According to rev-vdW-DF2, Ge6TiTe8 (R-3) has an E_f of -0.12 eV/atom. According to PET-OMat-S (machine-learned potential), K2SnHfSe4 (Imma) has an E_f of -1.10 eV/atom. At the LDA level, IrPt4Ni3 (I4/mmm) (remark: doubtful: it includes the strain energy of another functional's geometry) shows an E_f of -0.01 eV/atom. At the SevenNet-l3i5 (machine-learned potential) level, Heusler PrAg2In (remark: not the ground state) shows an E_f of -0.37 eV/atom. According to GGA-PBEsol, Fe6CoPt2Ru (P4mm) has an E_f of -0.03 eV/atom. According to PET-OMAD-S (machine-learned potential), Ti4Se3Te5 (Cm) (remark: doubtful: it includes the strain energy of another functional's geometry) has an E_f of -0.75 eV/atom. According to PET-MAD-S 1.6 (machine-learned potential), Rb2ZnHgF6 (Fm-3m) has an E_f of -2.53 eV/atom. According to GGA-PBEsol, AgGaTe2 (Amm2) has an E_f of -0.15 eV/atom. In the lab, AgGaTe2 (I-42d) shows a formation enthalpy of -140.2 kJ/mol, or -0.3633 eV/atom. According to r²SCAN, Ca3Ag3BiP2 (P-6) has an E_f of -0.75 eV/atom. According to SOGGA, WCo5PtAl (Amm2) (remark: doubtful: it includes the strain energy of another functional's geometry) has an E_f of -0.18 eV/atom. According to HSE, Cu3PTe4 (P-43m) (remark: doubtful: it includes the strain energy of another functional's geometry) has an E_f of -0.06 eV/atom. According to r²SCAN, In4N2PAs (Cm) has an E_f of -0.03 eV/atom. At the vdW-DF level, Zr4Ti2WBi (Amm2) (remark: doubtful: it includes the strain energy of another functional's geometry) shows an E_f of 0.05 eV/atom. According to r²SCAN, In3GaTe2S2 (F222) has an E_f of -0.38 eV/atom. At the r²SCAN level, MgZn5SiO8 (Immm) shows an E_f of -2.03 eV/atom. At the PET-OMat-S (machine-learned potential) level, Y2TiNb3Ge4 (C222) shows an E_f of -0.64 eV/atom. At the SevenNet-l3i5 (machine-learned potential) level, Sc3C (R-3c) shows an E_f of -0.46 eV/atom. At the LDA level, Mg2SnSiAs4 (I-42m) (remark: doubtful: it includes the strain energy of another functional's geometry) shows an E_f of -0.25 eV/atom. According to GGA-PBEsol, RhCu7 (Fm-3m) has an E_f of 0.01 eV/atom. According to HSE, Fe2IrB3 (R32) has an E_f of 0.17 eV/atom. According to r²SCAN, NpSn3 (Pm-3m) has an E_f of -0.32 eV/atom. According to GGA-PBEsol, Nb3Rh (Cmcm) has an E_f of -0.22 eV/atom. At the PET-OMat-S (machine-learned potential) level, Zr2GeC MAX phase shows an E_f of -0.87 eV/atom. At the PET-MAD-S 1.6 (machine-learned potential) level, W5S8 (C2/m) shows an E_f of -0.69 eV/atom.